Q: What does r2SCAN meta-GGA give for NiCoTe2 [P-3m1]?
A: The magnetization M is 0.00 Bohr magnetons per atom.

Q: What does r2SCAN meta-GGA give for Fe8PdGa7Te8O48 [C2] (remark: the magnetic order is undecided)?
A: The magnetization M is 0.01 Bohr magnetons per atom.

Task: estimate the r²SCAN+rVV10 result for Ru5Sc4Ta [P4/mmm].
Answer: magnetization M 0.00 Bohr magnetons per atom

Q: What does r²SCAN+rVV10 give for AlC2Zr3 [P-3m1]?
A: The magnetization M is 0.00 Bohr magnetons per atom.

Task: estimate the HSE06 hybrid DFT result for Ca2VO3 [C2/m].
Answer: magnetization M 0.00 Bohr magnetons per atom

Task: estimate the HSE06+D3 result for O7SeTe2 [Pmn21].
Answer: magnetization M 0.00 Bohr magnetons per atom

Q: What does r2SCAN meta-GGA give for Dy3Ag3As4 [I-43d] (remark: 4f moments left out)?
A: The magnetization M is 0.00 Bohr magnetons per atom.

Task: estimate the r²SCAN+rVV10 result for Ba2Ga5Zn3 [P-4m2].
Answer: magnetization M 0.00 Bohr magnetons per atom